amorphous In-Ga oxide (In:Ga = 2:1), O atom (bonded to 3 In and 1 Ga; to 2 In and 1 Ga without the defect; 2.87 Å from the defect) at an O vacancy holding one H (charge -1; as H on metal; the missing O was bonded to 2 In and 1 Ga; nearest metals In at 1.6 Å, Ga at 1.8 Å, In at 2.2 Å, In at 3.5 Å and In at 3.5 Å) by LAK on r²SCAN geometries (remark: such values missed their lab check; a learned potential made the glass; it may ionize in a larger cell; metals trap two of the electrons, and in HSE06 such forms are almost never as stable as charge +1) => ¹⁷O quadrupole coupling constant (C_Q) -4.06 MHz